DFT results

We ran DFT (r2SCAN) on RuB (ruthenium monoboride) (Immm) and found that its transverse speed of sound in a polycrystal is 4.174 km/s and its elastic Debye temperature is 637.3 K.
When PtNb (P2/m) is calculated with DFT (r2SCAN), the density is 14.77 g/cm³, the mean distance to the nearest neighbour is 2.796 Å, the lattice constant a is 5.004 Å, the lattice constant b is 2.796 Å, the lattice constant c is 7.097 Å and the β of the conventional cell is 102.0 °.
We ran TASK on InAl6BN8 (P3m1) and found that its mean electron mass is 0.68 m_e.
We ran DFT-PBEsol on Mg₇HgS₆Se₂ (P3m1) and found that its onset of strong absorption (10 per μm) is 3.426 eV, its reflectance at 589 nm is 17.02 %, its refractive index at 589 nm is 2.399, its extinction coefficient at 589 nm is 0.109, its refractive index at 193 nm is 2.203 and its extinction coefficient at 193 nm is 1.488.
When SnPdV₆ (P3) is calculated with PET-OMAD-S (machine-learned potential), the volume is 14 Å³/atom.
We ran hybrid DFT (HSE06) on CdMgSe₂ (Amm2) (biaxial ε∥ = -0.5%, (100) plane) and found that its calculated smallest direct gap is 2.365 eV, its median energy of the optical transitions is 6.717 eV, its energy relative to the unstrained cell is 0.260 meV/atom and its mean in-plane stress, positive in tension is -0.188 GPa.
When Ta₂PtTe₆ (C2/m) (external pressure of 2 GPa) is calculated with rev-vdW-DF2, the volume is 26 Å³/atom.
We ran BLYP on AlRuMnTi (F-43m) (spin-parallel state) and found that its largest spin moment on one atom is 1.890 μB.
When CoFeSi (Pnma) (biaxial ε∥ = +1.2%, (010) plane) is calculated with hybrid DFT (HSE06), the density of states within about 0.4 eV of the Fermi level is 0.340 states/eV per atom, the spin polarisation near the Fermi level is -37.55 % and the largest spin moment on one atom is 2.788 μB.
We ran SevenNet-l3i5 (machine-learned potential) on NiPt3Se4 (Fmmm) (remark: without LO-TO splitting) and found that its top optical phonon is 267 cm-1.
When NbLaSr₂O₆ (C2/m) is calculated with DFT-PBEsol, the volume is 15 Å³/atom.
When CuAu₂AsO₄ (P1) is calculated with DFT (r2SCAN), the calculated band gap is 0.2 eV.
We ran r²SCAN+rVV10 on C₆H₅N₃OS (P2₁) (external pressure of 2 GPa) and found that its calculated band gap is 2.7 eV.
When Sc2SnS4 (Cmcm) is calculated with DFT (r2SCAN), the lattice constant a is 3.761 Å, the lattice constant b is 12.44 Å, the lattice constant c is 12.88 Å, the density is 3.713 g/cm³ and the mean distance to the nearest neighbour is 2.589 Å.
We ran mBEEF on PdPtFe₄ (F-43m) (spin-parallel state) and found that its volume is 13 Å³/atom.
We ran EAM (force field) on NiPd₄Co₅ (P3m1) and found that its volume is 13 Å³/atom.
We ran TM on 8H-silicon carbide and found that its median energy of the optical transitions is 7.351 eV.
When EuMgAl3 (I-4m2) is calculated with SevenNet-0 (machine-learned potential), the volume is 23 Å³/atom.
When CrTi₄N₄ (I4/m) (biaxial ε∥ = +3.6%, (001) plane) is calculated with CHGNet 0.3.0 (machine-learned potential), the energy relative to the unstrained cell is 20.34 meV/atom and the mean in-plane stress, positive in tension is 7.929 GPa.
We ran N12-SX on La₂SbBr₂ (P-3m1) and found that its density of states within about 0.2 eV of the Fermi level is 0.282 states/eV per atom.
We ran MS-PBEl on MgCa₄SrS₆ (C2/m) and found that its onset of strong absorption (10 per μm) is 3.965 eV, its reflectance at 589 nm is 15.34 %, its refractive index at 589 nm is 2.288, its extinction coefficient at 589 nm is 0.000, its refractive index at 193 nm is 2.628 and its extinction coefficient at 193 nm is 1.326.
When Zr3TiO8 (P-43m) is calculated with hybrid DFT (HSE06), the lattice constant a is 5.063 Å, the density is 5.751 g/cm³ and the mean distance to the nearest neighbour is 1.994 Å.
We ran hybrid DFT (HSE06) on NiFe₇ (Fm-3m) (remark: not the ground state) and found that its energy of formation is 0.0 eV/atom.
When Mn2Pt10AsP (I4/mmm) (no spin) is calculated with DFT (r2SCAN), the density of states within about 0.4 eV of the Fermi level is 1.216 states/eV per atom and the energy relative to the ferromagnetic start is 3211 meV per Mn atom.
When Cu₂KRb₃As₂ (Pm) is calculated with BEEF-vdW, the mean electron mass is 0.26 m_e.
We ran DFT (r2SCAN) on Hg₆MgSe₅Te₂ (R3m) and found that its volume is 31 Å³/atom.
We ran DFT (LDA) on Sn₂Au₂Sr (P4/nmm) and found that its calculated band gap is 0.0 eV.
When MgBa₅Te₅S (Cm) is calculated with PET-OMat-S+D3(BJ) (machine-learned potential), the lowest optical phonon at the zone centre (negative if imaginary) is 36.83 cm⁻¹.
When Zr2PtNiSi2 (R3m) is calculated with RPA@r²SCAN, the energy of formation is -0.9 eV/atom.
When Cd2SnO4 (Fddd) is calculated with DFT (r2SCAN), the onset of strong absorption (10 per μm) is 2.603 eV, the reflectance at 589 nm is 15.37 %, the refractive index at 589 nm is 2.234, the extinction coefficient at 589 nm is 0.316, the refractive index at 193 nm is 2.016 and the extinction coefficient at 193 nm is 0.696.
We ran DFT-PBEsol on SnMo₅ (Cmmm) (in the unit cell of Ta₅Sn) and found that its density of states within about 0.2 eV of the Fermi level is 1.077 states/eV per atom.
We ran MACE-MPA-0 (machine-learned potential) on TaCrPt6 (P-6m2) and found that its lowest optical phonon at the zone centre (negative if imaginary) is 55.65 cm⁻¹.